DFT results

PBEsol predicts that the potassium silver gold selenide K2AgAuSe2 (#38) has a bulk modulus B0 of 35 GPa. r2SCAN gives intermetallic HfZrRuCo (#216) a DOS within ~0.2 eV of EF of 0.407 states/eV per atom, a Fermi-surface average of vF of 4.509 10⁵ m/s, a degree of spin polarisation around EF of 56.02 % and a largest atomic spin magnetic moment of 1.453 Bohr magnetons. PBEsol gives the zirconium titanium manganese sulfide Zr2TiMnS6 (#146) a DOS within ~0.4 eV of EF of 0.501 states/eV per atom, a degree of spin polarisation around EF of -18.65 % and a largest atomic spin magnetic moment of 3.656 Bohr magnetons. r2SCAN gives a (11-20) slab of intermetallic YNi2Ga (roughly 12 angstroms thick, using the ordered phase's crystallographic axes, outermost gallium atoms replaced by aluminum) a DOS within ~0.2 eV of EF of 0.686 states/eV per atom. SevenNet-l3i5 (machine-learned potential) gives Cd2OTe (#122) an average volume per atom of 24.7 Å^3/atom. MACE-MPA-0 (machine-learned potential) predicts that aluminum on the zinc site (site 5 of 5) in Mg2Zn5S6Se (#160) (1-in-15 replacement) has an energy of substitution of -0.30 eV. PBEsol gives Ge substituting for As in chalcopyrite CdSiAs2 (I-42d) (1 in 16) a net spin magnetization integrated over the cell of 0.921 Bohr magnetons and a largest atomic spin magnetic moment of 0.153 Bohr magnetons. PET-OMAD-S (machine-learned potential) predicts that magnesium on the zinc site (site 2 of 2) in cadmium mercury zinc sulfide CdHg3Zn2S6 (#156) (1-in-6 replacement) has an energy of substitution of -1.36 eV.